DFT results

[optB88-vdW//rev-vdW-DF2] H2 on Ni-terminated δ-Ni2Si(100) (b < a < c setting) with 5.7 SiCl nm⁻² preadsorbed, 1.05 nm² of surface per periodic cell (remark: the same calculation in rev-vdW-DF2 missed its lab check on clean surfaces): adsorption energy, with more negative values meaning stronger binding = -0.31 eV, shift in adsorption energy vs. the clean surface (positive if weaker) = 0.20 eV
[PBEsol on HSE06 geometries] beta-Ga2O3, Ca_Ga-In_Ga complex, defect charge 0, S = 1/2, Ga positions (6 × O, d_avg = 2.00 Å) and (6 × O, d_avg = 2.00 Å), ~C1 point symmetry: spin population summed over all Ca atoms = 0.00 electrons, spin population summed over all Ga atoms = -0.01 electrons, spin population summed over all In atoms = 0.00 electrons, spin population summed over all O atoms = 1.02 electrons
[r2SCAN] diffusion of the interstitial O along the coincidence interface of tetragonal WSi2(110) with Si-terminated 3C-SiC(111), commensurate 4:9 interface supercell, rotated 0.2°, SiC strained -1.7%/-2.5% (remark: this method missed its lab check; an idealized interface): defect segregation energy, E_seg, from the WSi2 bulk to the boundary (negative for attraction) = -4.72 eV
[PBEsol] hydroxylated α-Al2O3(0001), with 15.3 bridging OH per nm², band of the bend of OH bonded to Mo (one mode per cell) at the reacting site after the step O-MoCl4* + H2O → O-MoCl3(OH)* + HCl (earlier: MoCl5 binds at O-H and loses Cl as HCl), 1.4 nm² cell (remark: such values missed their lab check in r2SCAN+rVV10; the product may have lower forms): harmonic frequency = 863 1/cm
[r2SCAN molecular dynamics] chlorinated HfO2(-111) (monoclinic) with 2.3 terminal Cl and 6.9 bridging Cl per square nanometre, one impact of a neutral 15 eV Ar atom, incident along the normal, aimed at a point 0.1 Å from the highest atom, which is Cl, on a line that passes 0.07 Å from Cl 2.1 Å above the top and 0.70 Å from Hf 0.2 Å below the top, slab at 0 K, depths below the host's highest atom, negative above it (remark: one trajectory, not a mean): depth z of the projectile 98.8 fs into the simulation = -4.21 Å, depth z of the projectile 133.9 fs into the simulation = -4.73 Å, depth z of the projectile 166.9 fs into the simulation = -5.22 Å
[r2SCAN+rVV10] Ge(111), with one H on each top Ge atom, etch step (*Ge)GeHF2 + HCl(g) → *GeH + GeHClF2(g) (HCl breaking the last Ge-Ge back bond), 1.25 nm² cell: length of the newly formed Ge–H bond in the product = 1.54 Å
[LAK on r2SCAN geometries] amorphous oxide with a metal composition of In:Ga:Zn = 2:3:1, Ga atom (neighbours O at 1.91, 1.92 and 2.04 Å; H at 1.53 Å; nearest metal Ga at 3.15 Å; 1.53 Å from the defect) at an O vacancy with one H 2.5 Å away (charge -1; as H on metal; the missing O was bonded to 2 Ga and 1 Zn; the metals nearest to the vacant site are Ga at 1.4 Å, Zn at 1.6 Å, Ga at 2.9 Å, Ga at 3.4 Å and Zn at 3.4 Å) (remark: such values missed their lab check; a learned potential made the glass; metals trap two of the electrons, and in HSE06 such forms are almost never as stable as charge +1; the sign means little, as η is near 1): gallium-71 quadrupolar coupling C_Q = -33.1 MHz, quadrupolar asymmetry parameter ηQ = 0.93
[r2SCAN+rVV10 on r2SCAN geometries] α-cristobalite SiO2(101) with 4.9 F per nm², after adding 3.7 HF per nm², recoil ejection of OSiF2(OH) from the surface, center-of-mass impulse on OSiF2(OH) along the outward normal, with its O atom 2.60 Å below the highest atom and 1 O-Si bond to the substrate, cell area 1.63 nm², T = 0 K (remark: not checked against measurements): single-point removal energy of neutral OSiF2(OH) with no geometry optimization = 7.21 eV
[B3LYP-D4/C-PCM] first intermediate along the pathway for aqueous Ta–O cleavage by H3PO4 in Ta2O5 modeled as the TaO(OH)2-OTaO(OH)2 cluster, 6 further explicit waters, etchant at 1 mol/L, a path on which the metal first binds the new group; at this point: with the bond whole and a new group other than water on the metal: Ta–O_LG distance (LG: leaving group) = 1.996 Å
[r2SCAN+rVV10] a free-standing (001) film of 6 cation layers cut from monoclinic (P21/c) ZrO2, 2×1 cell, bare, doped with 1 N for O and 1 F for O per 54 Å² cell, dopants in the middle layers (remark: not checked against measurements): mean count of cations coordinating F = 3, mean F bond distance = 2.240 Å, mean net atomic charge of F from Bader analysis = -0.81 e, mean count of cations coordinating N = 4, mean N bond distance = 2.170 Å, mean net atomic charge of N from Bader analysis = -1.69 e
[r2SCAN+rVV10] In-doped layered hexagonal Zn0.67Mg0.33O with charge-compensating cation vacancies (In on 12.5%, vacancies on 6.25% of cation sites), layers held flat, no applied stress, one SQS realization with cell contents Zn23Mg16In6O48 (remark: not checked against measurements): energy relative to the wurtzite phase = -8.1 meV per formula unit
[PBEsol] OH-terminated amorphous InGaZnO4 (6.9 OH nm⁻²), band of the O-H stretch of OH bonded to Ga and In (one mode per cell) at the reacting site before the step O-H* + SiH3(NiPr2) → O-SiH3* + HNiPr2, cell covering 1.2 square nanometres (remark: such values missed their lab check in r2SCAN+rVV10; one small patch, and a learned potential made the glass): harmonic frequency = 3670 1/cm
[DD-r2SCAN] 4H-SiC [P63mc], Cl on C's site next to interstitial F, on the quasi-cubic site of C, net spin 0 μB at charge +2 and 1 μB at charge +1: offset ΔQ of the potential energy curve minima for charge states +2 and +1 = 1.63 amu^½ Å, largest atomic displacement between the +2 and +1 charge states = 0.25 Å
[transition-state theory on HSE06-D3(BJ)//r2SCAN+rVV10] amorphous Si3N4 with 4.3 NH2 and 4.3 NH per nm², etch step (*N)3Si(NH2) + HCl(g) → (*N)3SiCl + NH3(g) (HCl replacing NH2), at the Si that starts bonded to N at 1.72, N at 1.75, N at 1.77 and N at 1.77 Å, whose 1.72 Å bond breaks, 1.16 nm² cell (remark: r2SCAN+rVV10 missed its lab check on barriers; a higher saddle may lie on the way; its edge-sharing tetrahedra may be unusually reactive; one patch of a glass that a learned potential made; one site of one small amorphous model; the saddle covers only a later part of the step; the surface is metastable, as it has a lower form): log10 reaction rate (s⁻¹ per free site, from gas, 1 Torr, 600 °C) = -0.9, log10 of the rate constant in s⁻¹ for reaction from the adsorbed state at 25 °C = -18.4, log10 of the rate constant in s⁻¹ for reaction from the adsorbed state at 250 °C = -4.8, log10 of the rate constant in s⁻¹ for reaction from the adsorbed state at 600 °C = 2.6
[PBEsol on r2SCAN geometries] WC [No. 187], interstitial rhenium diffusion (remark: not checked against measurements): migration barrier within the (001) plane = 1.79 eV, upper bound on the migration barrier for three-dimensional diffusion = 4.31 eV, transition-state solution energy of Re, highest saddle, vs. elemental bulk Re = 13.17 eV
[HSE06] GaN, Sn_Ga-V_Ga complex, charge 0, spin 1, about Cs symmetry, nucleus: Ga with 4 N at 1.88 to 1.97 Å, 3.86 Å from the atom with the most spin: ⁶⁹Ga nuclear quadrupole coupling eQV_zz/h = -22.5 MHz, electric field gradient asymmetry parameter = 0.05, net spin within the atom's Voronoi cell = -0.002 electrons, net s-electron spin within the atom's projector augmented-wave sphere = -0.001 electrons, Np↑ − Np↓ in the atom's PAW sphere = -0.001 electrons, d-orbital spin population in the atom's PAW sphere = 0.001 electrons
[RPBE-D3//r2SCAN+rVV10] Si2Cl6 adsorbed on monolayer WS2 (freestanding), molecularly adsorbed at 0.72 per nm² (remark: not checked against measurements): Ead (negative values indicate attraction to the surface) = -0.55 eV
[LAK on r2SCAN geometries] amorphous oxide with a metal composition of In:Ga:Zn = 5:1:3, Zn atom (bonded to 4 O; 3.43 Å from the defect) at an O vacancy holding two H (charge 0; as two H on metals; the missing O was bonded to 2 In, 1 Ga and 1 Zn; nearest metals Zn at 2.1 Å, Ga at 2.1 Å, In at 2.2 Å, In at 2.3 Å and In at 3.4 Å) (remark: such values missed their lab check; a learned potential made the glass): ⁶⁷Zn NMR quadrupolar coupling parameter C_Q = -28.0 MHz
[RPBE] a 6-atom Pd cluster on Rh(111), lowest form found, unreacted with the surface (remark: the same calculation in r2SCAN+rVV10 missed its lab check; a larger cell may hold a lower, longer shape; this method wrongly makes the bulk metal magnetic): energy per atom relative to the bulk metal = 0.10 eV
[r2SCAN-D4//ωB97X-D3(BJ)] the gas-phase dissociation BPhCl2 → BCl2 + Ph (remark: not checked against measurements): BDE(0 K) = 4.73 eV
[rev-vdW-DF2 with spin-orbit coupling] a bilayer of SnSSe (S-Sn-Se from the bottom) on SnSSe (Se-Sn-S from the bottom) in AcB CbA stacking, sites lettered from the bottom, anions in capitals (remark: not checked against measurements): vacuum-aligned VBM at Γ (upper-side vacuum) = -6.038 eV, contribution of layer 1 from the bottom to the valence band maximum = 50 %, contribution of layer 2 from the bottom to the valence band maximum = 50 %, conduction band edge at M with respect to the vacuum level above the slab = -5.524 eV, fraction of the CBM state localized on layer 1 from the bottom = 50 %, fraction of the CBM state localized on layer 2 from the bottom = 50 %
[r2SCAN+rVV10//rev-vdW-DF2] reaction HfH(Cp)* → HfH* + (Cp)* on Hf/N-terminated HfN(100) (remark: the same calculation in rev-vdW-DF2 missed its lab check): activation barrier relative to the adsorbed reactant = 1.98 eV
[RPBE on r2SCAN geometries] MoSi2 [No. 139], Ca_Si (remark: not checked against measurements; may not be converged with the cell's size): dissolution energy of Ca with elemental bulk Ca and Si as reference states = 3.57 eV
[LAK on r2SCAN geometries] amorphous ternary oxide containing gallium and zinc in a mole ratio of 1 to 1, O atom (bonded to 2 Ga and 1 Zn; 3.35 Å from the defect) at interstitial H (charge -1; as H on metal; nearest metals Zn at 1.7 Å, Zn at 1.7 Å, Zn at 2.8 Å, Zn at 3.1 Å and Ga at 3.2 Å) (remark: such values missed their lab check; a learned potential made the glass; usually not the lowest form at this charge): ¹⁷O quadrupolar coupling constant C_Q = 4.68 MHz